DFT results

Mn_Mo at the (112)[1-10] symmetric tilt grain boundary in C11b MoSi2 (one solute atom per 0.82 nm²) was studied in RPBE (remark: not checked against measurements), where its segregation energy from a substitutional site in bulk MoSi2 (negative if bound) (most stable site) equals -0.22 eV.

Within DFT-r2SCAN, B substituting for Si at the coincidence interface of tetragonal MoSi2(110) with Ti-terminated TiN(111) (substituting for Si 0.5 Å from the interface plane, one solute atom per 0.71 nm², matched at 4:9 surface cells, rotated by 0.1°, TiN strained by 0.9% and 0.6%) (remark: not checked against measurements; an idealized interface, with no sites tried inside the TiN) is found to have a segregation energy from a substitutional site in bulk MoSi2 (negative if bound) of -0.52 eV.

Within DFT-r2SCAN, C substituting for Si at the coincidence interface of tetragonal MoSi2(110) with Si-terminated 3C-SiC(111) (substituting for Si 0.8 Å from the interface plane, one solute atom per 0.71 nm², matched at 4:9 surface cells, rotated by 0.1°, SiC strained by -2% and -2.3%) (remark: not checked against measurements; an idealized interface, with no sites tried inside the SiC; a lower, rearranged form isn't counted; the solute relaxes over 1 Å off that site) is found to have a segregation energy from a substitutional site in bulk MoSi2 (negative if bound) of -1.72 eV.

Within DFT-r2SCAN, S substituting for Mo at the coincidence interface of tetragonal MoSi2(110) with N-terminated wurtzite AlN(000-1) (one solute atom per 0.71 nm², matched at 4:9 surface cells, rotated by 0.1°, AlN strained by -2.8% and -3.1%) (remark: not checked against measurements; an idealized interface, with no sites tried inside the AlN; the solute relaxes over 1 Å off that site) is found to have a segregation energy from a substitutional site in bulk MoSi2 (negative if bound) (most stable site) of -3.98 eV.